Simulation summary

Within r²SCAN, Ti2MnCoIr2Ga2 in P-4m2 is found to have an unscreened plasma frequency of 2.52 eV, an rms Fermi velocity ⟨v_F²⟩^(1/2) of 3.31 ×10⁵ m/s, a λ × ρ_0 of 28.8 ×10⁻¹⁶ Ω m², a minimum plasma energy ħω_p of 2.46 eV, a highest plasma frequency ω_p in any direction of 2.62 eV and a ρλ product along the best axis of 28.0 ×10⁻¹⁶ Ω m².

Within r2SCAN+rVV10, YTe3 in Cmcm, no. 63 is found to have an unscreened plasma frequency of 6.02 eV, an rms Fermi velocity ⟨v_F²⟩^(1/2) of 14.8 ×10⁵ m/s, a λ × ρ_0 of 20.6 ×10⁻¹⁶ Ω m², a minimum plasma energy ħω_p of 0.57 eV, a highest plasma frequency ω_p in any direction of 7.50 eV and a ρλ product along the best axis of 13.4 ×10⁻¹⁶ Ω m².

Within r²SCAN, La3Ni7Ge4 in C2/m, no. 12 is found to have an unscreened plasma frequency of 2.72 eV, an rms Fermi velocity ⟨v_F²⟩^(1/2) of 2.85 ×10⁵ m/s, a λ × ρ_0 of 20.4 ×10⁻¹⁶ Ω m², a minimum plasma energy ħω_p of 2.09 eV, a highest plasma frequency ω_p in any direction of 3.43 eV and a ρλ product along the best axis of 14.0 ×10⁻¹⁶ Ω m².

Within r²SCAN, Sc3Rh4Ga2 in P-3m1 is found to have an unscreened plasma frequency of 3.01 eV, an rms Fermi velocity ⟨v_F²⟩^(1/2) of 3.34 ×10⁵ m/s, a λ × ρ_0 of 20.8 ×10⁻¹⁶ Ω m², a minimum plasma energy ħω_p of 2.39 eV, a highest plasma frequency ω_p in any direction of 3.28 eV and a ρλ product along the best axis of 18.2 ×10⁻¹⁶ Ω m².

Within r²SCAN, La2Pd3Sn4Ge in P-4m2 is found to have an unscreened plasma frequency of 3.84 eV, an rms Fermi velocity ⟨v_F²⟩^(1/2) of 5.50 ×10⁵ m/s, a λ × ρ_0 of 19.7 ×10⁻¹⁶ Ω m², a minimum plasma energy ħω_p of 3.00 eV, a highest plasma frequency ω_p in any direction of 4.20 eV and a ρλ product along the best axis of 17.2 ×10⁻¹⁶ Ω m².

Within r²SCAN, BiSc4Te2Se in P2/m, no. 10 is found to have an unscreened plasma frequency of 3.04 eV, an rms Fermi velocity ⟨v_F²⟩^(1/2) of 3.88 ×10⁵ m/s, a λ × ρ_0 of 22.0 ×10⁻¹⁶ Ω m², a minimum plasma energy ħω_p of 2.58 eV, a highest plasma frequency ω_p in any direction of 3.39 eV and a ρλ product along the best axis of 18.0 ×10⁻¹⁶ Ω m².

Within r²SCAN, ScRu4B4 in I41/acd, no. 142 is found to have an unscreened plasma frequency of 2.02 eV, an rms Fermi velocity ⟨v_F²⟩^(1/2) of 1.43 ×10⁵ m/s, a λ × ρ_0 of 18.5 ×10⁻¹⁶ Ω m², a minimum plasma energy ħω_p of 1.76 eV, a highest plasma frequency ω_p in any direction of 2.14 eV and a ρλ product along the best axis of 16.8 ×10⁻¹⁶ Ω m².

Within r²SCAN, CuAu5 in C2/m, no. 12 is found to have an unscreened plasma frequency of 8.18 eV, an rms Fermi velocity ⟨v_F²⟩^(1/2) of 12.4 ×10⁵ m/s, a λ × ρ_0 of 9.36 ×10⁻¹⁶ Ω m², a minimum plasma energy ħω_p of 7.94 eV, a highest plasma frequency ω_p in any direction of 8.43 eV and a ρλ product along the best axis of 8.59 ×10⁻¹⁶ Ω m².